Calculated properties

Formula & System & Method & Remark & Minimum Ge–Si bond length [Å] & Longest Ge–Si bond [Å] & Ge–Ge bond length [Å] & Ge–Ru(ads) bond length [Å] \\
\hline
adsorbate-free (100) surface of Si0.5Ge0.5 with p(2×2)-ordered tilted dimers & surface Ge atom (bonded to 2 Si and Ge, and to Ru of the adsorbate; 0.7 Å below the adsorbate-free surface's top heavy atom) beside intact adsorbed Ru(EtCp)2, surface coverage 0.82 nm⁻² & r²SCAN+rVV10 & one random arrangement of the alloy; partly dissociated, with a bond stretched by over 18% & 2.40 & 2.44 & 2.41 & 2.46 \\